DFT results

Ti4AuIn3 (space group P4/mmm, No. 123) was studied in vdW-DF2, where its DOS within ~0.2 eV of E_F equals 1.022 states/eV per atom.
Within TASK, AgCu2SbTe4 (space group I-42m, No. 121) (under 4 GPa pressure) is found to have a DOS within ~0.2 eV of E_F of 0.091 states/eV per atom.
Within HSE06, Mo3Cr (space group Immm, No. 71) is found to have a DOS within ~0.2 eV of E_F of 0.445 states/eV per atom and a Fermi velocity averaged over the Fermi surface of 7.843 10⁵ m/s.
CaAu2In (space group P4/mmm) was studied in r2SCAN, where its DOS within ~0.2 eV of E_F equals 0.350 states/eV per atom, its Fermi velocity averaged over the Fermi surface equals 9.275 10⁵ m/s, its free-carrier plasma energy averaged over all directions equals 7.207 eV, its in-plane Drude plasma frequency equals 6.630 eV, its bare c-axis plasma frequency ω_p,c equals 8.241 eV and its (ρλ)_avg over directions equals 10.69 10⁻¹⁶ Ω m².